Calculated properties

Crystal	Space group	System	Theory	Remark	Result
β-Ga2O3	C2/m, no. 12	N_O–Mg_Ga complex, defect charge +3, Ga site with CN = 6 and O site with CN = 3, C1 point symmetry	RPBE at r2SCAN's lattice	-	average distance between the defect N atom and 2 neighboring O atoms 1.361 Å
HfZrO4	Pc, no. 7	Y_Zr–N_O complex, orthorhombic (polar), (001) planes occupied alternately by Hf and Zr, defect charge +2, O site with CN = 3, C1 local symmetry	r2SCAN	the structure may be metastable in r2SCAN	average distance between the defect N atom and 2 neighboring O atoms 1.470 Å; total magnetic moment (spin contribution) 0 μB